Computed values

crystal & symmetry & theory & heat of formation [eV/atom] \\
\hline
Ca$_{2}$Pt$_{4}$CuSi$_{3}$ & P$\bar{4}$m2, No. 115 & r2SCAN & -0.93 \\
Na$_{2}$Zn$_{2}$Si$_{2}$O$_{7}$ & Ama2, No. 40 & r2SCAN & -2.42 \\
Sc$_{4}$Ga$_{3}$ & R$\bar{3}$, No. 148 & r2SCAN & -0.58 \\
La$_{2}$Rh$_{3}$Ga$_{2}$ & Cmcm, No. 63 & r2SCAN & -0.80 \\
Ti5Nb2Co2Pd & P4/mbm & r2SCAN & -0.18 \\
Ba2AgIn2 & C2/m & r2SCAN & -0.45 \\
Ti$_{5}$PtSb$_{2}$ & I4/mcm, No. 140 & r2SCAN & -0.67 \\
RbAcSn$_{2}$Cl$_{8}$ & P$\bar{1}$, No. 2 & r²SCAN+rVV10 & -1.93 \\